According to HSE06 hybrid DFT, Bi₅TeY₆ (C2/m, no. 12) has a D(E) averaged from about 0.4 eV below to about 0.4 eV above EF of 0.188 states/eV per atom.
At the HSE12+SOC level, ordered Sr₁.₂₅Ca₀.₇₅Si (Pm, no. 6) shows a theoretical largest gap near EF of 1.005 eV and a theoretical occupied-unoccupied gap of 1.005 eV.
At the HISS level, C₂Nb₂V (C2/m, no. 12) shows a theoretical band gap Eg of 0.00 eV.
According to HSE06 hybrid DFT, Bi₂Sb₃TeY₆ (C2/m, no. 12) has a D(E) averaged from about 0.4 eV below to about 0.4 eV above EF of 0.184 states/eV per atom.
According to r²SCAN+rVV10, ordered Sn₀.₂₅Ge₀.₇₅Te (Pm, no. 6) has an a-axis lattice constant of 7.362 Å, a b of 4.240 Å and a unit cell dimension c of 7.703 Å.
At the DD-r²SCANH level, Cs substituting for K in KNbO3 (P4mm) (1 in 8) shows a theoretical largest gap near EF of 3.498 eV and a theoretical occupied-unoccupied gap of 3.498 eV.
At the DFT-LDA level, a (001)-oriented surface of Al₃Co₂ (I4/mmm, no. 139) (14.1 Å film) shows a WF of 3.40 eV.
At the GGA-PBEsol level, a (11-20)-oriented surface of GaInTe (P3m1, no. 156) (8.3 Å film) shows a surface energy per unit area of 0.39 J/m2.